Simulation summary

We ran r2SCAN+SOC on the BaRh₂Zn₂(100) surface in I4/mmm (11.2-Å-thick slab) (remark: doubtful) and found that its density of states within about 0.2 eV of the Fermi level is 0.605 states/eV per atom.
When the Cu₃Si₂(101̄1) surface in R3̄m (4.6-Å-thick slab) is calculated with r²SCAN, the work function is 4.31 eV.
When the Co₂Ni₂Cu(101̄0) surface in P3̄m1 (4.3-Å-thick slab) is calculated with GGA-PBEsol, the work function is 4.57 eV.
We ran r²SCAN on the neutral point defect V_Rh (site 2 of 3) in La₂Rh₄ZnGa₃ in P4̄m2 (supercell size: 30 atoms) and found that its mean outward shift of the defect site's first shell of neighbours is -0.132 Å and its largest shift of a host atom is 0.158 Å.
We ran GGA-PBEsol on the Ta₅VMo₄(110) surface in P4/mmm (4.5-Å-thick slab) and found that its surface energy is 2.92 J/m2.
When Ta3TiCo12 in Immm is calculated with EAM (force field), the shear modulus (Hill average) is 68.09 GPa, the Young's modulus (Hill average) is 183.6 GPa, the highest zone-centre vibration of the computed cell is 335.4 cm⁻¹, the energy of mixing from TiCo3 and TaCo3 in the I4/mmm structure is -4.551 meV/atom, the Poisson's ratio (Hill average) is 0.348 and the longitudinal speed of sound in a polycrystal is 5.194 km/s.
We ran SevenNet-l3i5 (machine-learned potential) on Nb₆AlSn in Pm3̄ (remark: doubtful: the cell and its end members may not have kept one structure) and found that its energy of mixing from Nb3Al and Nb3Sn in the Pm-3n structure is 5.028 meV/atom.
We ran r²SCAN on the point defect Pb_Bi in A15 Nb₃Bi (substituted fraction x = 1/8) and found that its substitution energy is 0.20 eV.
We ran HSE on the point defect Co_Ir (site 2 of 2) in RuIr₃ in I4/mmm (substituted fraction x = 1/24) (remark: doubtful) and found that its substitution energy is 0.10 eV.
When the point defect Y_Pt in half-Heusler TiPtGe in F4̄3m (substituted fraction x = 1/8) is calculated with r2SCAN+D3(BJ)-ATM, the substitution energy is 6.79 eV.
We ran HSE on the (001) surface of Fe2Al in I41/amd (16.7 Å film) (remark: doubtful: it includes the strain energy of another functional's geometry) and found that its surface energy is 1.85 J/m2.
We ran HSE on the LaAu₂ZnAl(100) surface in I4̄m2 (6.3-Å-thick slab) (remark: doubtful: it includes the strain energy of another functional's geometry) and found that its surface energy is 1.15 J/m2.